First-principles data

orthorhombic Ca$_{2}$CuGa$_{3}$ (space group Pmm2, orthorhombic) by DFT (r2SCAN) -> energy of formation -0.48 eV per atom
monoclinic K$_{4}$LiPu$_{3}$O$_{8}$ (space group C2/m, monoclinic) by r2SCAN+U -> energy of formation -2.64 eV per atom
monoclinic Fe$_{3}$Ge$_{4}$ (space group C2/m, monoclinic) by DFT (r2SCAN) -> energy of formation 0.05 eV per atom
monoclinic KEuSiS$_{4}$ (space group P2$_{1}$/m, monoclinic) by DFT (r2SCAN) -> energy of formation -1.47 eV per atom
LaIO5 (space group C2/c) by DFT (r2SCAN) -> energy of formation -1.56 eV per atom
tetragonal CsMnIn$_{2}$Br$_{5}$ (space group I4/mcm, tetragonal) by r2SCAN+U+rVV10 -> energy of formation -1.20 eV per atom
OsTe2 (space group Pa-3) by DFT (r2SCAN) -> energy of formation -0.13 eV per atom
monoclinic BaTlInAs$_{2}$ (space group C2/m, monoclinic) by r2SCAN+rVV10 -> energy of formation -0.67 eV per atom